Computed values

Compound, System, Theory, Remark, Calculated E_gap(Γ) for a sheet supercell of 72 atoms [eV]
single NH3 molecule on a free-standing h-BN monolayer with a pore formed by removing one six-membered ring and passivating each of the 6 edge atoms with one H, at the bottom of the physisorption potential well, HSE06-D3(BJ) on r2SCAN+rVV10 geometries, the molecule can also react with the sheet, 5.57